First-principles data

| Formula | System | Theory | Remark | Result |
|---|---|---|---|---|
| CH3CNHCH3(ads) on NiSi(111) with Ni/Si termination | - | rev-vdW-DF2 | - | net Bader charge of the adsorbate -1.27 e; ΔΦ upon adsorption (1 adsorbate per 1.16 nm²) -0.97 eV; harmonic ν_max of the adsorbate 3242 cm⁻¹ |
| NH3 adsorption on fluorinated β-Ga2O3(010) (2.9 F_t and 8.7 F_br per nm²) | coverage 0.73 per nm², intact | r2SCAN+rVV10 | the surface is metastable, as it has a lower form; a bond of the surface opens | net Bader charge of the adsorbate 0.23 e; vacuum level shift upon adsorption -0.69 eV |
| IrCl adsorbed on Ir(111) already carrying 5.8 I adatoms per square nanometre | 1.03 nm² cell | rev-vdW-DF2 | - | net Bader charge of the adsorbate -0.34 e; adsorption-induced work function change 0.57 eV; harmonic ν_max of the adsorbate 289 cm⁻¹ |
| RhI2 on Rh(111) | - | rev-vdW-DF2 | - | net Bader charge of the adsorbate -0.04 e; ΔΦ upon adsorption (1 adsorbate per 1.01 nm²) -0.74 eV; harmonic ν_max of the adsorbate 179 cm⁻¹ |